Formula; Symmetry; Method; Result
IrCo4; I4/m; r2SCAN; "modulus of rigidity 102 GPa; Young's modulus of elasticity 265 GPa; negative ratio of transverse to axial strain 0.30; crystallographic density D_x 12.1 g/cm^3; bulk modulus 218 GPa; universal anisotropy 1.2"
Sn5SbSe4; I4/m; r²SCAN+rVV10; "interband part of Im ε(ω) at a photon energy of 0.5 eV 29; interband part of Im ε(ω) at a photon energy of 0.75 eV 22; interband part of Im ε(ω) at a photon energy of 1 eV 26; interband part of Im ε(ω) at a photon energy of 1.25 eV 32; interband part of Im ε(ω) at a photon energy of 1.5 eV 35; interband part of Im ε(ω) at a photon energy of 2 eV 43"
NpTl2NaS4; P2/m; r²SCAN+rVV10; "principal EFG component V_zz at the Na site -0.44 ×10²¹ V/m²; Na quadrupolar asymmetry parameter η_Q 0.50; absolute value of the nuclear quadrupole coupling constant of sodium 1.10 MHz; highest nuclear quadrupole resonance frequency of sodium 0.571 MHz"
Y2Pt3Zn5; Cmc21; r2SCAN; "avg. Bader vol. (Y) 14.8 Å^3; avg. Bader vol. (Pt) 25.0 Å^3; avg. Bader vol. (Zn) 14.7 Å^3"
Sn3GaAu4La2; P-4m2; r2SCAN; "shortest Au–Sn bond length 2.65 Å; shortest Au–Ga bond length 2.69 Å; shortest La–Sn bond length 3.49 Å"
PbYbCuSe3; Cmcm; r2SCAN; ΔE_f -1.07 eV per atom
SnAgSbSe3; P2_1/m; HSE06; "calculated direct gap E_g^dir 1.14 eV; calculated band gap with SOC 0.88 eV; calculated direct band gap with SOC 1.08 eV"
Al3Ru2NiZr2Hf; Amm2; r2SCAN; "average partial charge on hafnium by Bader partitioning 1.52 e; average partial charge on zirconium by Bader partitioning 1.50 e; average partial charge on nickel by Bader partitioning -3.03 e; average partial charge on ruthenium by Bader partitioning -2.46 e; average partial charge on aluminum by Bader partitioning 1.14 e"
Nb2YbO6; C2/m; r2SCAN; mean atomic volume 13.6 Å³/atom
CuNiSc2C; P4/mmm; r2SCAN; "scandium 3d density of states at the Fermi energy per eV per scandium atom 0.67; nickel 3d density of states at the Fermi energy per eV per nickel atom 0.72; copper 3d density of states at the Fermi energy per eV per copper atom 0.054; carbon 2p density of states at the Fermi energy per eV per carbon atom 0.30"
CrBa2SbO6; Fm-3m; HSE06; maximum absolute local magnetic moment on Cr (atomic-sphere integration) 2.49 μB
AmI2·2H2O; C2/c; r2SCAN; "ΔE to next VB (same spin) 0.00 eV; E_VBM − E_VBM(opposite spin) 2.51 eV"
Al3EuPb2O8; Pn-3m; r²SCAN shifted to the HSE06 gap; "zero-frequency electronic refractive index 1.86; ε_∞ 3.45; index of refraction at 589 nm 1.91; absorption threshold for vertical transitions at α = 1 μm⁻¹ 2.74 eV; calculated onset–gap separation (E_onset − E_gap) 0.00 eV; absorption threshold for vertical transitions at α = 10 μm⁻¹ 4.96 eV"
CuBiKBr6; C2; r²SCAN+rVV10; calculated VBM–CBM gap 0.93 eV
VIn2CsCl6; P2_1/c; r²SCAN+U+rVV10; "avg. Bader vol. (Cs) 38.9 Å^3; avg. Bader vol. (In) 31.0 Å^3; avg. Bader vol. (V) 9.5 Å^3; avg. Bader vol. (Cl) 29.4 Å^3"
V3BrCl7; Cm; r²SCAN+U+rVV10; effective mass of electrons 6.50 m₀